According to DFT (PBEsol), neutral germanium on the tin site (Ge_{Sn}) (site 2 of 4) in Ge3Si5Sn4 (space group Pmm2) (pure-element reservoirs, 24-atom supercell) has a defect formation energy of -0.22 eV.

According to HSE06 hybrid DFT, a neutral titanium vacancy (V_{Ti}) (site 2 of 2) in zirconium titanium oxide ZrTi3O8 (space group P-4m2) (pure-element reservoirs, 48-atom supercell) (remark: doubtful: it includes the strain energy of another functional's geometry) has a defect formation energy of 18.09 eV.

According to MACE-MPA-0 (machine-learned potential), a neutral nickel vacancy (V_{Ni}) (site 4 of 4) in titanium nickel antimonide TiNi9Sb2 (space group P4/mmm) (pure-element reservoirs, 48-atom supercell) has a defect formation energy of 1.22 eV.

According to DFT (PBEsol), a neutral nickel vacancy (V_{Ni}) in Ni-Ag-Cu compound NiAg2Cu4 (space group I4mm) (pure-element reservoirs, 35-atom supercell) has a defect formation energy of 0.84 eV.

At the HSE06 hybrid DFT level, a neutral silicon vacancy (V_{Si}) in gold silver silicide Au5AgSi (space group P4/mmm) (pure-element reservoirs, 28-atom supercell) (remark: doubtful: it includes the strain energy of another functional's geometry) shows a defect formation energy of 0.52 eV.

At the r²SCAN+SOC level, a neutral S vacancy (site 1 of 4) in In5S7 (space group C2/m) (36-atom cell, S-rich) (remark: doubtful: it includes the strain energy of another functional's geometry) shows a defect formation energy of 2.11 eV.

According to r²SCAN+D3(BJ), a neutral zinc vacancy (V_{Zn}) (site 1 of 7) in MgS5Se3Zn7 (space group Cm) (pure-element reservoirs, 32-atom supercell) has a defect formation energy of 4.06 eV.

According to OFR2, neutral interstitial carbon (C_{i}) in iron boride Fe7B3 (space group P63mc) (supercell size: 40 atoms, chemical potential limit: Fe-rich) (remark: doubtful: it includes the strain energy of another functional's geometry) has a defect formation energy of 0.74 eV.

At the MS1 level, a neutral tin interstitial (Sn_{i}) in barium strontium tin oxide Ba4SrSn3O12 (space group Im-3m) (pure-element reservoirs, 40-atom supercell) (remark: doubtful: it includes the strain energy of another functional's geometry) shows a defect formation energy of -1.84 eV.

According to MACE-MPA-0 (machine-learned potential), neutral selenium on the germanium site (Se_{Ge}) in GeNi3Se4 (space group I-42m) (pure-element reservoirs, 32-atom supercell) has a defect formation energy of 1.35 eV.

According to DFT (PBEsol), a neutral niobium vacancy (V_{Nb}) (next to 10 Nb and 4 Ti) in Ti-Nb-Mo compound TiNb2Mo3 (space group Cmm2) (pure-element reservoirs, 24-atom supercell) has a defect formation energy of 2.83 eV.

According to HSE06 hybrid DFT, neutral interstitial argon (Ar_{i}) in zirconium sulfide Zr3S (space group P1) (supercell size: 32 atoms, chemical potential limit: S-rich) (remark: doubtful: it includes the strain energy of another functional's geometry) has a defect formation energy of 6.67 eV.

According to PET-OMat-S (machine-learned potential), a neutral silicon vacancy (V_{Si}) (next to 3 Pt) in magnesium iridium platinum silicide Mg4IrPtSi2 (space group P-6m2) (pure-element reservoirs, 32-atom supercell) has a defect formation energy of 1.32 eV.

At the HSE06 hybrid DFT level, neutral tellurium on the antimony site (Te_{Sb}) in a sheet of MnSbTe (pure-element reservoirs, 36-atom supercell) (remark: doubtful: it includes the strain energy of another functional's geometry) shows a defect formation energy of -0.31 eV.

At the rVV10 level, a neutral magnesium vacancy (V_{Mg}) (8-fold site) in magnesium palladium antimonide Mg3Pd4Sb (space group R-3m) (pure-element reservoirs, 32-atom supercell) (remark: doubtful: it includes the strain energy of another functional's geometry) shows a defect formation energy of 2.15 eV.

According to MACE-MPA-0 (machine-learned potential), a neutral yttrium vacancy (V_{Y}) in cesium rubidium yttrium selenide CsRbY2Se4 (space group P-6m2) (pure-element reservoirs, 32-atom supercell) has a defect formation energy of 7.69 eV.

At the r2SCAN meta-GGA level, a neutral selenium vacancy (V_{Se}) (site 1 of 2) in cesium rubidium lithium selenide CsRbLi2Se2 (space group P4mm) (pure-element reservoirs, 48-atom supercell) shows a defect formation energy of 4.98 eV.

According to WC, a neutral bismuth interstitial (Bi_{i}) in indium bismuth selenide InBiSe2 (space group R3m) (pure-element reservoirs, 28-atom supercell) (remark: doubtful: it includes the strain energy of another functional's geometry) has a defect formation energy of 0.64 eV.

According to DFT (PBEsol), a neutral calcium vacancy (V_{Ca}) in calcium nickel gold nitride Ca2NiAuN (space group P4/mmm) (pure-element reservoirs, 30-atom supercell) has a defect formation energy of 3.05 eV.

According to MACE-MPA-0 (machine-learned potential), a neutral indium vacancy (V_{In}) (site 2 of 6) in indium aluminum arsenide In3AlAs4 (space group Cm) (pure-element reservoirs, 48-atom supercell) has a defect formation energy of 2.28 eV.

According to DFT (PBEsol), a neutral zinc vacancy (V_{Zn}) (site 3 of 6) in magnesium zinc selenide MgZn6Se7 (space group R3m) (pure-element reservoirs, 42-atom supercell) has a defect formation energy of 3.39 eV.

At the r²SCAN-L level, a neutral tin interstitial (Sn_{i}) in Zr-Fe-Sn compound Zr6FeSn2 (space group P-62m) (pure-element reservoirs, 27-atom supercell) (remark: doubtful: it includes the strain energy of another functional's geometry) shows a defect formation energy of 2.19 eV.

At the WC level, neutral interstitial hydrogen (H_{i}) in La-Au-Ag compound LaAu10Ag2 (space group P-1) (pure-element reservoirs, 26-atom supercell) (remark: doubtful: it includes the strain energy of another functional's geometry) shows a defect formation energy of 0.33 eV.

At the DFT (PBEsol) level, neutral molybdenum on the hafnium site (Mo_{Hf}) (9-fold site) in hafnium tantalum molybdenum silicide Hf2TaMoSi2 (space group Pmc21) (pure-element reservoirs, 24-atom supercell) shows a defect formation energy of 1.79 eV.